amorphous HfO₂ with 6.7 OH per 100 Å² of surface, reaction O-H* + Hf(MeCp)2Me(OMe) → O-Hf(MeCp)2Me* + MeOH (Hf(MeCp)2Me(OMe) = methoxo(methyl)bis(methylcyclopentadienyl)hafnium) at a full inhibitor layer of ethanol (bound by EtOH + OH* → C2H5O* + H2O; 5.9 per nm²), cell footprint 1.19 nm² by r²SCAN+rVV10 (remark: not checked against measurements; a surface atom is drawn up, over an unknown barrier; one patch of a glass that a learned potential made) -> reaction energy (from the separated reactants to the adsorbed products) 1.42 eV